Simulation summary

Hf$_4$Ga$_2$GeC (P$\bar{3}$m1) was studied in rMS-RPBEl (remark: doubtful: it includes the strain energy of another functional's geometry), where its formation energy equals -0.54 eV/atom.
Within HSE06, LiMgPtAs (F-43m) is found to have a N(E) within ~0.2 eV of E$_F$ of 0.101 states/eV per atom.
Within r2SCAN, NiVGe (I4/mmm) is found to have a formation energy of -0.21 eV/atom.
Hf2Sn3S6Se4 (P3m1) (at 2 GPa) was studied in rev-vdW-DF2, where its theoretical bandgap energy equals 0.54 eV.
Within SevenNet-l3i5 (machine-learned potential), triclinic CdCu₂GeSeS₃ (P1) is found to have a volume per atom of 21.3 Å³/atom.
Ag$_5$Se$_2$Cl (C2/m) was studied in mTASK, where its direction-averaged hole mass m$_h$ (harmonic mean) equals 0.958 m0.
Within r2SCAN+D3(BJ), Mo$_2$SSe$_3$ (Pmm2) is found to have a formation energy of -0.82 eV/atom.
Within r2SCAN+D3(BJ), C3H9ClSn (P21/m) is found to have a lattice parameter a of 6.061 Å, a lattice parameter b of 7.791 Å, a lattice constant c of 6.858 Å, a density ρ of 2.043 g/cm3, a mean nearest-neighbour distance of 1.259 Å and a cell angle beta (conventional cell) of 90.18 degrees.
Within PBEsol, AgHg$_2$GaSe$_2$S$_2$ (P1) is found to have a volume per atom of 25.0 Å³/atom.
HfV$_2$SnS$_8$ (P2/m) (AFM, alternating (001) planes) was studied in r2SCAN+D3(BJ), where its density ρ equals 4.483 g/cm3 and its mean nearest-neighbour distance equals 2.427 Å.
Within r2SCAN, Hf$_6$MoCu (Pmmm) is found to have a density ρ of 12.87 g/cm3, a mean nearest-neighbour distance of 2.891 Å, a lattice parameter a of 3.310 Å, a lattice parameter b of 6.440 Å, a lattice constant c of 7.451 Å and a mean radius of the first coordination shell around the hafnium site of 3.142 Å.
HfTiNbSn (P4mm) was studied in N12, where its formation energy equals -0.33 eV/atom.